## cyclo[CCHCHCHCH] adsorbed on Ru(0001)
rev-vdW-DF2 results
d_min(C–Ru), adsorbate C to surface Ru: 2.10 Å
longest C-C bond length in the adsorbate: 1.49 Å
C-H bond length of the adsorbed species: 1.09 Å